a-InGaZnO4 model prepared by cooling at 3 K/ps, O atom (bonded to 1 In and 2 Ga; 3.60 Å from the defect) at an O vacancy (charge +2; the missing O was bonded to 2 Ga and 2 Zn; nearest metals Ga at 2.1 Å, Zn at 2.2 Å, Zn at 2.3 Å, Ga at 2.3 Å and In at 3.4 Å) / r2SCAN (remark: not checked against measurements; a learned potential made the glass; without the cell's charged background, about 0.2 eV higher per unit of positive charge; with the core hole its sign may differ) / initial-state ΔBE(O 1s) vs. the O mean in the defect-free film 0.43 eV / O 1s binding energy shift in the initial-state approximation, relative to the same atom without the defect 0.12 eV
a-In–Ga–Zn–O with cation ratio In:Ga:Zn = 2:1:1, O atom (bonded to 2 In, 1 Ga and 1 Zn; 3.92 Å from the defect) at interstitial H (charge -1; as a hydroxyl; nearest metals Ga at 2.4 Å, Zn at 2.5 Å, In at 2.6 Å, Zn at 2.7 Å and Ga at 3.1 Å) / r2SCAN (remark: not checked against measurements; a learned potential made the glass; metals trap two of the electrons, and in HSE06 such forms are almost never as stable as charge +1; includes a lasting rearrangement of the glass; without the cell's charged background, about 0.2 eV higher per unit of positive charge; with the core hole its sign may differ) / initial-state ΔBE(O 1s) vs. the O mean in the defect-free film -0.03 eV / O 1s binding energy shift in the initial-state approximation, relative to the same atom without the defect 0.09 eV
a-In–Ga–Zn–O with cation ratio In:Ga:Zn = 10:1:1, O atom (bonded to 4 In; 2.81 Å from the defect) at interstitial H (charge -1; as H on metal; nearest metals In at 1.7 Å, In at 2.2 Å, Zn at 2.3 Å, Zn at 3.4 Å and In at 3.5 Å) / r2SCAN (remark: not checked against measurements; a learned potential made the glass; usually not the lowest form at this charge; includes a lasting rearrangement of the glass; without the cell's charged background, about 0.2 eV higher per unit of positive charge; with the core hole its sign may differ) / initial-state ΔBE(O 1s) vs. the O mean in the defect-free film -0.02 eV / O 1s binding energy shift in the initial-state approximation, relative to the same atom without the defect -0.17 eV
a-In–Ga–Zn–O with cation ratio In:Ga:Zn = 1:1:4, O atom (bonded to 1 In, 1 Ga and 2 Zn; 3.60 Å from the defect) at interstitial H (charge +1; as a hydroxyl; nearest metals Zn at 2.5 Å, Zn at 2.5 Å, Zn at 2.6 Å, Zn at 2.7 Å and Ga at 3.2 Å) / r2SCAN (remark: not checked against measurements; a learned potential made the glass; without the cell's charged background, about 0.2 eV higher per unit of positive charge; with the core hole its sign may differ) / initial-state ΔBE(O 1s) vs. the O mean in the defect-free film 0.83 eV / O 1s binding energy shift in the initial-state approximation, relative to the same atom without the defect 0.09 eV
amorphous In-Ga-Zn oxide (In:Ga:Zn = 3:1:1), O atom (bonded to 2 In and 1 Ga; 2.62 Å from the defect) at an O vacancy (charge +2; the missing O was bonded to 1 In and 2 Ga; nearest metals Ga at 2.0 Å, In at 2.1 Å, Ga at 2.3 Å, Zn at 2.7 Å and In at 3.4 Å) / r2SCAN (remark: not checked against measurements; a learned potential made the glass; without the cell's charged background, about 0.2 eV higher per unit of positive charge; with the core hole its sign may differ) / initial-state ΔBE(O 1s) vs. the O mean in the defect-free film -0.09 eV / O 1s binding energy shift in the initial-state approximation, relative to the same atom without the defect 0.32 eV
amorphous In-Ga mixed oxide with a molar In-to-Ga ratio of 2:1, O atom (bonded to 2 In and 1 Ga; 1.59 Å from the defect) at an O vacancy holding two H (charge +2; as one H on metal and a hydroxyl; the missing O was bonded to 4 In; nearest metals In at 2.1 Å, In at 2.2 Å, In at 2.3 Å, In at 2.6 Å and In at 3.6 Å) / r2SCAN (remark: not checked against measurements; a learned potential made the glass; without the cell's charged background, about 0.2 eV higher per unit of positive charge; with the core hole its sign may differ) / initial-state ΔBE(O 1s) vs. the O mean in the defect-free film -0.15 eV / O 1s binding energy shift in the initial-state approximation, relative to the same atom without the defect 0.43 eV
amorphous In-Ga mixed oxide with a molar In-to-Ga ratio of 3:1, O atom (bonded to 3 In and 1 Ga; 3.07 Å from the defect) at interstitial H (charge +1; as a hydroxyl; nearest metals In at 2.4 Å, Ga at 2.6 Å, In at 2.7 Å, In at 2.9 Å and Ga at 3.2 Å) / r2SCAN (remark: not checked against measurements; a learned potential made the glass; without the cell's charged background, about 0.2 eV higher per unit of positive charge; with the core hole its sign may differ) / initial-state ΔBE(O 1s) vs. the O mean in the defect-free film 0.86 eV / O 1s binding energy shift in the initial-state approximation, relative to the same atom without the defect 0.13 eV
amorphous In-Zn mixed oxide with a molar In-to-Zn ratio of 1:1, O atom (bonded to 3 In and 1 Zn; 3.98 Å from the defect) at an O vacancy (charge 0; the missing O was bonded to 2 In and 2 Zn; nearest metals Zn at 1.6 Å, In at 2.0 Å, Zn at 2.1 Å, In at 2.3 Å and Zn at 3.4 Å) / r2SCAN (remark: not checked against measurements; a learned potential made the glass; it may ionize in a larger cell; with the core hole its sign may differ) / initial-state ΔBE(O 1s) vs. the O mean in the defect-free film 0.04 eV / O 1s binding energy shift in the initial-state approximation, relative to the same atom without the defect 0.05 eV
a-In–Ga–Zn–O with cation ratio In:Ga:Zn = 1:3:6, O atom (bonded to 2 In, 1 Ga and 1 Zn; 3.26 Å from the defect) at an O vacancy (charge +2; the missing O was bonded to 1 In, 2 Ga and 1 Zn; nearest metals Zn at 2.3 Å, In at 2.6 Å, Ga at 2.8 Å, Ga at 2.9 Å and Ga at 3.1 Å) / r2SCAN (remark: not checked against measurements; a learned potential made the glass; without the cell's charged background, about 0.2 eV higher per unit of positive charge; with the core hole its sign may differ) / initial-state ΔBE(O 1s) vs. the O mean in the defect-free film 0.60 eV / O 1s binding energy shift in the initial-state approximation, relative to the same atom without the defect -0.07 eV
amorphous Ga2O3, O atom (bonded to 2 Ga; to 3 Ga without the defect; 1.43 Å from the defect) at interstitial H (charge -1; as a hydroxyl; nearest metals Ga at 2.5 Å, Ga at 2.6 Å, Ga at 2.6 Å, Ga at 2.7 Å and Ga at 3.0 Å) / r2SCAN (remark: not checked against measurements; a learned potential made the glass; metals trap two of the electrons, and in HSE06 such forms are almost never as stable as charge +1; without the cell's charged background, about 0.2 eV higher per unit of positive charge; with the core hole its sign may differ) / initial-state ΔBE(O 1s) vs. the O mean in the defect-free film -0.57 eV / O 1s binding energy shift in the initial-state approximation, relative to the same atom without the defect -1.40 eV
a-In–Ga–Zn–O with cation ratio In:Ga:Zn = 1:1:2, O atom (bonded to 1 In and 2 Ga; 3.40 Å from the defect) at an O vacancy holding two H (charge +2; as one H on metal and a hydroxyl; the missing O was bonded to 1 In and 3 Zn; nearest metals Zn at 2.0 Å, Zn at 2.0 Å, In at 2.1 Å, Zn at 2.4 Å and Zn at 3.6 Å) / r2SCAN (remark: not checked against measurements; a learned potential made the glass; without the cell's charged background, about 0.2 eV higher per unit of positive charge; with the core hole its sign may differ) / initial-state ΔBE(O 1s) vs. the O mean in the defect-free film 0.40 eV / O 1s binding energy shift in the initial-state approximation, relative to the same atom without the defect 0.06 eV
amorphous In-Ga-Zn oxide (In:Ga:Zn = 3:1:2), O atom (bonded to 3 In and 1 Ga; 3.36 Å from the defect) at interstitial H (charge -1; as a hydroxyl; nearest metals Zn at 2.5 Å, Ga at 2.6 Å, Zn at 2.6 Å, Zn at 2.6 Å and In at 2.7 Å) / r2SCAN (remark: not checked against measurements; a learned potential made the glass; it may ionize in a larger cell; metals trap two of the electrons, and in HSE06 such forms are almost never as stable as charge +1; includes a lasting rearrangement of the glass; without the cell's charged background, about 0.2 eV higher per unit of positive charge; with the core hole its sign may differ) / initial-state ΔBE(O 1s) vs. the O mean in the defect-free film -0.14 eV / O 1s binding energy shift in the initial-state approximation, relative to the same atom without the defect 0.01 eV